First-principles data

NH2 adsorbed on Ru(0001) precovered with 1.3 dmbd per nm², 1.59 nm² cell, dmbd: 2,3-dimethylbutadiene
functional: optB88-vdW//rev-vdW-DF2
remark: the same calculation in rev-vdW-DF2 missed its lab check on clean surfaces
formation energy (against NH3(g) and H2(g)): -0.68 eV

Al(CH3)3Br* on Mo(111)
functional: r2SCAN+rVV10//rev-vdW-DF2
remark: the same calculation in rev-vdW-DF2 missed its lab check; some starts fell apart, so it may be short-lived
formation energy (against Al(s), HBr(g), CH4(g) and H2(g)): -1.72 eV

low-density amorphous InGaZnO4 (mass density 4.75 g/cm³) containing an O_i defect, at a site where it rests at charge 0 as a peroxide ion, with O bonded to Ga at 1.91 Å, In at 2.21 Å, and O bonded to Zn at 2.06 Å, In at 2.22 Å, Fermi level at the conduction band minimum, against ½O2
functional: DD-PBE0
remark: a learned potential made the glass; not checked against measurements, and a related check on crystals missed; one site in one model
formation energy (charge 0): 0.79 eV
formation energy (charge -2): -2.61 eV

CH3O adsorbed on Rh(111) precovered with 9.9 CO per nm², 1.01 nm² cell
functional: rev-vdW-DF2
remark: this method missed its lab check on clean surfaces
formation energy (against CH4(g), H2O(g) and H2(g)): 1.20 eV
change in adsorption energy from the clean surface (positive if weaker): 0.36 eV